We ran HSE06+BSE on ScGa2YN4 (Pmm2) and found that its reflectance at 589 nm is 20.72 % and its RI at 589 nm is 2.671.
We ran r2SCAN meta-GGA on niobium metal (-0.8% (110) biaxial strain) and found that its reflectance at 589 nm is 54.19 %, its extinction coefficient k at 589 nm is 3.187, its RI at 193 nm is 0.813 and its extinction coefficient k at 193 nm is 3.026. When unstrained Nb (Im-3m) is measured, the refractive index is 3 (at 632.8 nm, ellipsometry).
When rhombohedral CaZnCdSeO6 (R3) (at the lattice parameters of CaZnCdTeO6) is calculated with DFT (PBEsol), the reflectance at 589 nm is 18.68 %, the RI at 589 nm is 2.505, the extinction coefficient k at 589 nm is 0.192, the RI at 193 nm is 2.331 and the extinction coefficient k at 193 nm is 0.854.
We ran r2SCAN meta-GGA on SnSi5C2 (Pmm2) (+3.6% shear strain between [010] and [100]) and found that its reflectance at 589 nm is 57.55 %, its RI at 589 nm is 3.585, its extinction coefficient k at 589 nm is 3.572, its RI at 193 nm is 1.038 and its extinction coefficient k at 193 nm is 2.616.
We ran SOGGA on Cd3SnS3Se (P4/mmm) (on the lattice of Cd3ZnS3Se) and found that its reflectance at 589 nm is 45.68 %, its RI at 589 nm is 3.474, its extinction coefficient k at 589 nm is 2.359, its RI at 193 nm is 1.291 and its extinction coefficient k at 193 nm is 1.955.
When trigonal lead tin zinc telluride (PbSnZn2Te4) (P3m1) is calculated with HSE06 hybrid DFT, the reflectance at 589 nm is 26.32 %, the RI at 589 nm is 3.075, the extinction coefficient k at 589 nm is 0.300, the RI at 193 nm is 1.393 and the extinction coefficient k at 193 nm is 2.179.
We ran DFT (PBEsol) on cubic molybdenum(III) chloride (Pm-3m) (P = 1.5 GPa) (remark: doubtful: two programs disagree under PBEsol) and found that its reflectance at 589 nm is 42.54 % and its extinction coefficient k at 589 nm is 0.610.
When CdAl2HfO6 (P-6m2) (on the lattice of CdGa2HfO6) is calculated with mBEEF, the reflectance at 589 nm is 7.255 %, the RI at 589 nm is 1.731, the extinction coefficient k at 589 nm is 0.083, the RI at 193 nm is 1.996 and the extinction coefficient k at 193 nm is 0.685.
We ran G0W0+BSE on cubic Rb3SF (Pm-3m) and found that its reflectance at 589 nm is 9.579 % and its RI at 589 nm is 1.896.
When trigonal tungsten molybdenum oxide (WMo2O8) (P-3m1) is calculated with rev-vdW-DF2, the reflectance at 589 nm is 17.91 %, the RI at 589 nm is 1.055, the extinction coefficient k at 589 nm is 0.958, the RI at 193 nm is 1.735 and the extinction coefficient k at 193 nm is 1.019.
When triclinic rubidium potassium silver chloride (RbKAg2Cl6) (P-1) (P = 8 GPa) is calculated with TASK, the reflectance at 589 nm is 10.86 %, the RI at 589 nm is 0.997, the extinction coefficient k at 589 nm is 0.697, the RI at 193 nm is 1.800 and the extinction coefficient k at 193 nm is 0.032.
We ran r2SCAN meta-GGA on fluorite-type purple gold and found that its reflectance at 589 nm is 53.69 %, its RI at 589 nm is 0.711, its extinction coefficient k at 589 nm is 1.792, its RI at 193 nm is 0.919 and its extinction coefficient k at 193 nm is 2.028.
When tetragonal intermetallic Hf2RhAu3 (P4mm) is calculated with DFT-LDA, the reflectance at 589 nm is 45.24 %, the RI at 589 nm is 4.114, the extinction coefficient k at 589 nm is 1.974, the RI at 193 nm is 1.490 and the extinction coefficient k at 193 nm is 2.432.
When cubic perovskite BaMoO3 is calculated with r2SCAN meta-GGA, the reflectance at 589 nm is 80.85 %, the RI at 589 nm is 0.137, the extinction coefficient k at 589 nm is 1.254, the RI at 193 nm is 2.063 and the extinction coefficient k at 193 nm is 0.604.
We ran r²SCAN+D3(BJ) on monoclinic niobium tungsten sulfide (NbWS4) (P2/m) (remark: doubtful: the result may have an error that comes from the set-up or the analysis) and found that its reflectance at 589 nm is 27.05 %, its RI at 589 nm is 1.386 and its extinction coefficient k at 589 nm is 1.381.
When hexagonal intermetallic WAu5 (P-62m) (+2.4% (0001) biaxial strain) is calculated with DFT (PBEsol), the reflectance at 589 nm is 49.71 %, the RI at 589 nm is 3.838, the extinction coefficient k at 589 nm is 2.668 and the extinction coefficient k at 193 nm is 1.967.
When tetragonal gold zinc tin sulfide (Au2ZnSnS4) (I-42m) (at the lattice parameters of Ag2ZnSnS4) is calculated with DFT (PBEsol), the reflectance at 589 nm is 25.36 %, the RI at 589 nm is 2.817, the extinction coefficient k at 589 nm is 0.727, the RI at 193 nm is 2.148 and the extinction coefficient k at 193 nm is 1.761.
We ran r2SCAN meta-GGA on hexagonal Na2Cd2GeSn (P-6m2) and found that its reflectance at 589 nm is 41.07 %, its RI at 589 nm is 2.910, its extinction coefficient k at 589 nm is 2.113, its RI at 193 nm is 0.588 and its extinction coefficient k at 193 nm is 1.791.
When rock-salt SnTe (Fm-3m) (+1.5% uniaxial strain along [111]) is calculated with DFT (PBEsol), the reflectance at 589 nm is 72.83 %, the RI at 589 nm is 3.182, the extinction coefficient k at 589 nm is 5.417, the RI at 193 nm is 1.476 and the extinction coefficient k at 193 nm is 2.123. When unstrained SnTe (rock salt, Fm-3m) is measured, the refractive index is 6.5 (300 K).
When rhombohedral silver zirconium fluoride (Ag3ZrF7) (R3m) is calculated with BEEF-vdW, the reflectance at 589 nm is 9.902 %, the RI at 589 nm is 1.915, the extinction coefficient k at 589 nm is 0.070, the RI at 193 nm is 1.878 and the extinction coefficient k at 193 nm is 0.402.
We ran r2SCAN meta-GGA on cubic ytterbium indium carbide (Yb3InC) (Pm-3m) and found that its reflectance at 589 nm is 62.82 %, its RI at 589 nm is 1.090, its extinction coefficient k at 589 nm is 2.713, its RI at 193 nm is 0.910 and its extinction coefficient k at 193 nm is 1.343.
We ran DFT (PBEsol) on tetragonal CdPbSeTe (P4/nmm) and found that its reflectance at 589 nm is 60.42 %, its extinction coefficient k at 589 nm is 3.759, its RI at 193 nm is 1.274 and its extinction coefficient k at 193 nm is 1.726.
We ran DFT (PBEsol) on monoclinic Cu2SiSe3 (Cm) (Cm atomic arrangement) and found that its reflectance at 589 nm is 33.99 %, its RI at 589 nm is 3.351, its extinction coefficient k at 589 nm is 1.172, its RI at 193 nm is 1.896 and its extinction coefficient k at 193 nm is 2.108.
When monoclinic tantalum(V) oxide (C2/m) (P = 12 GPa) is calculated with DFT (PBEsol) (remark: doubtful: two programs disagree under PBEsol), the reflectance at 589 nm is 19.37 % and the extinction coefficient k at 193 nm is 1.222.
We ran r2SCAN meta-GGA on hexagonal vanadium digermanide (P6222) and found that its reflectance at 589 nm is 53.17 %, its RI at 589 nm is 4.017, its RI at 193 nm is 1.509 and its extinction coefficient k at 193 nm is 3.457.
We ran r²SCAN+rVV10 on TiNi4Pt (F-43m) (at 10 GPa) and found that its reflectance at 589 nm is 65.21 %, its RI at 589 nm is 3.323, its extinction coefficient k at 589 nm is 4.418, its RI at 193 nm is 1.016 and its extinction coefficient k at 193 nm is 2.074.
When tetragonal copper hafnium nitride (CuHfN2) (I41/amd) is calculated with DFT (PBEsol), the reflectance at 589 nm is 16.20 %, the RI at 589 nm is 1.522, the extinction coefficient k at 589 nm is 0.951, the RI at 193 nm is 2.067 and the extinction coefficient k at 193 nm is 1.471.
We ran MS2 on V5RhIn2 (P-4m2) and found that its reflectance at 589 nm is 60.38 %, its RI at 589 nm is 3.121, its extinction coefficient k at 589 nm is 3.812, its RI at 193 nm is 1.244 and its extinction coefficient k at 193 nm is 1.852.
When Hf3S2SeTe3 (R3) is calculated with BEEF-vdW, the reflectance at 589 nm is 28.39 %, the RI at 589 nm is 2.052, the extinction coefficient k at 589 nm is 1.465, the RI at 193 nm is 1.863 and the extinction coefficient k at 193 nm is 1.647.
When trigonal GeSnS2Te2 (P-3m1) (at the lattice parameters of HfSnS2Te2) is calculated with DFT-LDA, the reflectance at 589 nm is 40.48 %, the RI at 589 nm is 2.832, the extinction coefficient k at 589 nm is 2.085, the RI at 193 nm is 1.164 and the extinction coefficient k at 193 nm is 1.912.
When triclinic Rb2GeBr3Cl2I (P1) is calculated with optB88-vdW, the reflectance at 589 nm is 12.26 %, the RI at 589 nm is 1.911, the extinction coefficient k at 589 nm is 0.488, the RI at 193 nm is 2.272 and the extinction coefficient k at 193 nm is 0.921.
When tetragonal intermetallic NbCo3Al2 (P4/mmm) is calculated with r2SCAN meta-GGA, the reflectance at 589 nm is 53.07 %, the RI at 589 nm is 3.325, the extinction coefficient k at 589 nm is 3.104, the RI at 193 nm is 1.703 and the extinction coefficient k at 193 nm is 2.332.